First-principles data

* tetragonal Sc2Y4ZnMgN2 [No. 139]: PBEsol (remark: doubtful: the cell and its end members may not have kept one structure) mixing enthalpy with respect to P4/mmm MgY2ScN and P4/mmm ZnY2ScN 8.659 meV per atom